DFT results

Crystal  Space group  Theory  Remark  Directionally averaged hole effective mass (harmonic mean) [m_0]
RbLi2F3  I4/mmm  DFT-r2SCAN  doubtful  2.304